First-principles data

In4PAsSb2 (space group Ama2) by DFT (r2SCAN) (remark: doubtful: it includes the strain energy of another functional's geometry) → formation energy from the elements -0.28 eV per atom
WCrN2 (space group Imm2) by PET-OMat-S (machine-learned potential) → formation energy from the elements -0.45 eV per atom
Al2PtRh (space group P4/mmm) by LAK (remark: doubtful: it includes the strain energy of another functional's geometry) → formation energy from the elements -1.02 eV per atom
AgNi (space group P4/mmm) by DFT (PBEsol) → formation energy from the elements 0.28 eV per atom
MoSn3S8 (space group R-3m) by DFT (PBE) → formation energy from the elements -0.38 eV per atom
Pt2LiGe (space group Fm-3m) by rev-vdW-DF2 → formation energy from the elements -0.47 eV per atom
Cu2Pt (space group P-3m1) by DFT (r2SCAN) (remark: doubtful: it includes the strain energy of another functional's geometry) → formation energy from the elements -0.11 eV per atom
MoNi4 (space group I4/m) by DFT (PBE) (remark: doubtful: it includes the strain energy of another functional's geometry) → formation energy from the elements -0.08 eV per atom